Pd<sub>2</sub>CuAgBr<sub>12</sub> (C2/m) by MACE-MPA-0 (machine-learned potential) (remark: doubtful: it includes the strain energy of another functional's geometry) -> enthalpy of mixing ΔH<sub>mix</sub> from the C2/m end members PdCuBr<sub>6</sub> and PdAgBr<sub>6</sub> 0.620 meV/atom